Calculated properties

At the B3LYP-D4/C-PCM with 12 explicit outer waters level, aqueous [Fe(C2O4)2(H2O)2]⁻ (octahedral, sextet, ligand bound by 4 carboxyl O; ligand, in any protonation state: oxalate) shows an average Fe–O(carboxyl) bond length of 2.030 Å, a mean Fe–O(aqua) distance of 2.040 Å, a number of hydrogen bonds accepted from the solute by outer-shell water molecules of 4 and a number of hydrogen bonds accepted from outer-sphere water molecules of 8.

At the r2SCAN+rVV10 level, the reaction [C2H3O2]* + RuCp2 → C5H5* + [C2H3O2]Ru(C5H5) (RuCp2 = bis(cyclopentadienyl)ruthenium) at a full inhibitor layer of acetic acid (bound by AcOH + OH* → C2H3O2* + H2O; 3.4 per nm²) on amorphous SiO₂ film surface with an areal OH density of 4.1/nm² (1.45 nm² of surface per supercell) (remark: not checked against measurements; one patch of a glass that a learned potential made; the slab has a lower form) shows an E(adsorbed products) − E(separated reactants) of 1.18 eV.

At the LC-ωPBE-D3(BJ)/SMD//B3LYP-D4 level, the aqueous cleavage of the Ge-Ge bond of GeHF2-GeH3 (a cluster model of germanium) by HF2⁻ (3 further explicit waters, etchant at 1 mol/L, associative path) (remark: this method missed its lab check) shows a relative free energy of the product complex (PC) at 25 °C, with the sum of the isolated reactants set to zero of 2.1 kJ/mol.

According to DFT-r2SCAN, Ru substituting for Cu at the (101)[010] symmetric tilt grain boundary in θ-CuAl2 (one solute atom per 0.92 nm²) (remark: not checked against measurements; a lower structure of the clean boundary exists) has a change in ideal work of separation per segregant atom, Rice-Wang thermodynamic model, segregant at its most favourable site on either fracture surface (negative if embrittling) of 0.38 eV, a change in ideal work of separation per area, solute in its most stable free-surface site on either side of 0.07 J/m² and a ΔE_seg,surf vs substitutional site in bulk CuAl₂, most stable site on either fracture surface, negative if bound of 0.11 eV.

According to harmonic transition-state theory on optB88-vdW//rev-vdW-DF2, the conversion of adsorbed MoO(NH₂) to adsorbed Mo(NH)(OH) on Mo/N-terminated β-Mo₂N(001) (remark: the same calculation in rev-vdW-DF2 missed its lab check on barriers; a much lower path may exist) has a log₁₀ of the forward rate constant kf (s⁻¹) at 200 °C of -13.5, a log₁₀ of the forward rate constant kf (s⁻¹) at 300 °C of -8.8, a log₁₀ of the forward rate constant kf (s⁻¹) at 400 °C of -5.6 and a common logarithm of the rate constant of the back reaction in s⁻¹ at 300 °C of -4.2.

According to r2SCAN+rVV10, the etch step HF(g) → F (on 1 W) + H (on 1 O) (HF splitting its H-F bond, starting over W and O) on W(110), with half a layer of O in threefold hollows (2×1) (periodic surface cell, 1.13 nm² in area) (remark: not checked against measurements) has a forward activation barrier starting from the adsorbed reactant of 0.03 eV, an energy of the transition state relative to the isolated reactants of -0.39 eV, an energy barrier for the back reaction of 0.37 eV and a highest overall barrier between any state and a later state on the energy profile of 0.03 eV.

At the a collision-limit estimate on ωB97M-V//PBE0-D3(BJ) level, the gas-phase reaction SeMe(NCO) → SeMe + NCO (remark: not checked against measurements) shows a log10(k∞,max/s⁻¹) at 200 °C of -9.9, a log10(k∞,max/s⁻¹) at 300 °C of -5.1 and a log10(k∞,max/s⁻¹) at 400 °C of -1.7.

According to LAK + Landauer transport, a symmetric Σ9 (221)[11̄0] tilt boundary with Si-for-Ni substitution in NiAl (CsCl prototype) (areal solute density 4.06 atoms/nm²) (remark: the same calculation in r2SCAN missed its lab check on pure metals' clean boundaries; a lower structure may exist; may not be converged) has a solute-induced increase in specific grain boundary resistance of -0.030 fΩ m², a RA product of 1.15 fΩ m², a mean electron reflectivity of 54.9 % and a Landauer conductance per unit area of 0.4772 ×10¹⁵ S/m².

According to ωB97M-V//ωB97X-D3(BJ), the gas-phase dissociation HfF3(NH3)⁻ → HfF2(NH3)⁻ (as loosely held pieces) + F (remark: not checked against measurements) has a D(0 K) of 7.13 eV.

According to HSE06-D3(BJ)//r2SCAN+rVV10, the reaction C(CH3)3* → H* + CH2C(CH3)2(g) (β-hydride elimination; the group's β H atom goes to a surface Ge atom that is two bonds from its site) at the two atoms of one dimer (Ge-C(CH3)3 and Ge-H) on otherwise uncovered germanium (001) surface with 2×1 periodicity (slab model with a 2.56 nm² lateral cell) (remark: not checked against measurements) has an activation energy Ea of 2.10 eV and an activation energy of the reverse reaction starting from the adsorbed products of 1.17 eV.

According to HSE06//r2SCAN+rVV10, a-InGaZnO₄ with surface OH (rearranged structure) after OH → F exchange at 3.4 sites/nm² (periodic surface cell, 1.16 nm² in area) (remark: one patch of a glass that a learned potential made) has an E_HOMO of the slab's top half (vs. vacuum level) of -8.37 eV and a conduction band edge of the slab's upper half on the absolute (vacuum) scale of -4.87 eV.

At the PBE0-D3(BJ)//ωB97X-D3(BJ) level, the gas-phase electron–CHF₂CF₂ collision process yielding the C₂F₄⁺ fragment ion, a neutral H atom and 2 free electrons (parent molecule: 1,1,2,2-tetrafluoroethyl radical) (remark: not checked against measurements) shows a thermodynamic threshold energy at 0 K of 11.81 eV.